Compound, Space group, Theory, Average net Bader charge per Y atom [e], Average net Bader charge per Hf atom [e], Average net Bader charge per Ir atom [e]
YHfIr, Pnma, DFT (r2SCAN), 1.60, 1.33, -2.93